## Sc2C in P-3m1, Mg substituting for Sc, 1 in 18
r2SCAN+SOC results
density of states within about 0.4 eV of the Fermi level: 0.670 states/eV per atom

## CaFeCoC₂(100) surface in I4̄m2, #119, t_film = 10.2 Å
DFT-PBEsol results
density of states within about 0.2 eV of the Fermi level: 0.507 states/eV per atom

## ZrTaS2Te2 in P3m1, Nb substituting for Ta, 1 in 4
HSE06+D3(BJ) results
density of states within about 0.4 eV of the Fermi level: 0.386 states/eV per atom

## Ba₂Au₅As₃ in C222, #21, substitutional zinc impurity at the gold site (site 4 of 4), 1/15 substitution
PET-OMAD-S (machine-learned potential) results
substitution energy: -0.22 eV

## V₃SnO₈ in P1, #1, substitutional chromium impurity at the vanadium site (site 3 of 3), 1/9 substitution
SOGGA results
net spin moment of the cell: 10 μB
largest spin moment on one atom: 2.750 μB

## Pt₄Ag(001) surface in C2/m, #12, t_film = 17.9 Å
DFT (LDA) results
density of states within about 0.2 eV of the Fermi level: 1.510 states/eV per atom

## Au₄CuInSn₆ in R3, #146, substitutional lithium impurity at the gold site (site 1 of 4), 1/8 substitution
DFT-PBEsol results
substitution energy: -0.14 eV

## ordered HfSTe₀.₂₅Se₀.₇₅, two-dimensional crystal
DFT-r2SCAN results
electron effective mass: 0.56 m_e